First-principles data

DFT-r2SCAN run on zinc blende InP [F-43m], Cd–vacancy defect pair (Cd_In–V_P), energetically preferred configuration in each charge state finished: relaxation volume in charge state +2 with the Fermi level at the valence band maximum = 23.0 Å³, relaxation volume in charge state +2 with the Fermi level at the conduction band minimum = 50.4 Å³, biaxial strain coefficient of the formation energy ((001) plane, tensile strain positive) in charge state +2, Fermi energy at the valence-band maximum = -89 meV/%, dE_f/dε for uniaxial stress ∥ [110] (ε > 0 in tension, q = +2, E_F = E_VBM, min. over orientations) = -53 meV/%, maximum strain derivative of the defect formation energy over orientations, uniaxial tension along [110], charge state +2, Fermi level at the VBM = -36 meV/%
DFT-HSE06 run on diamond-cubic Ge [Fd-3m], Nb on Ge's site, in its lowest form at each charge finished: V_rel (q = 0) = 9.5 Å³, minimum dE_f/dε over defect orientations for biaxial tensile strain in the (001) plane, charge state 0 = -69 meV/%, largest (most positive or least negative) strain derivative of the formation energy among defect orientations, (001) biaxial tension, q = 0 = -29 meV/%, strain derivative of the defect formation energy for uniaxial stress along [110] (tensile strain positive), charge state 0, minimum over defect orientations = -34 meV/%, dE_f/dε for uniaxial stress ∥ [110] (ε > 0 in tension, q = 0, max. over orientations) = -14 meV/%
DFT-r2SCAN run on monoclinic ZrO2 [P21/c], Nb on Zr's site next to Y on Zr's site, in its lowest form at each charge (remark: not checked against measurements) finished: relaxation volume in charge state -1 with the Fermi level at the valence band maximum = 4.8 Å³, relaxation volume in charge state -1 with the Fermi level at the conduction band minimum = 4.7 Å³
DD-r2SCAN run on monoclinic HfO2 [P21/c], La on Hf's site next to interstitial Cu, in its lowest form at each charge (remark: not checked against measurements) finished: V_rel (q = 0) = 17.5 Å³, slope of the defect formation energy versus biaxial strain in the (001) plane (tensile positive) for charge state 0 = -398 meV/%, strain coefficient of the formation energy for uniaxial stress along [100], tension positive, charge state q = 0 = -116 meV/%